VTlF3 (Pm-3m, #221) / PBEsol / bulk modulus: 83 GPa
Ba3Mn2O8 (R-3m) / PBEsol / enthalpy of formation: -2.39 eV per atom